DFT results

[rev-vdW-DF2] the reaction RuCl4* + AlH3* → AlH3Cl* + RuCl3* on Ru(0001) (remark: the saddle is only one stage's, and another may be higher; DFT didn't follow the whole path): Ru-Cl distance in the transition state (breaking bond) = 2.40 Å, Cl-Al distance in the transition state (forming bond) = 3.33 Å, magnitude of the transition state's imaginary frequency (rigid slab) = 13 cm-1, net Bader charge on the adsorbate in the transition state = -0.65 e, zero-point correction to the forward barrier = -0.01 eV
[RPBE at r2SCAN's lattice] α-Al₂O₃ [R3̄c, no. 167], C_Al, charge 0, C3 symmetry: mean distance from C to 3 O neighbours (for the defect's C) = 1.410 Å
[HSE06 on r2SCAN geometries] GaP [F-43m], intrinsic stacking fault on (111), repeated every 44 Å: computed band gap narrowing = 0.026 eV, valence band edge relative to the perfect crystal's = 0.024 eV, conduction band edge relative to the perfect crystal's = -0.002 eV, computed band gap without the fault = 2.258 eV
[HSE06 on r2SCAN geometries] amorphous indium gallium zinc oxide with an atomic ratio of In:Ga:Zn = 4:1:1, O atom (bonded to 4 In at 2.07 to 2.20 Å), defect-free, quenched sample 1 (remark: such values missed their lab check; a learned potential made the glass; the sign means little, as η is near 1): quadrupole coupling C_Q of ¹⁷O = -1.13 MHz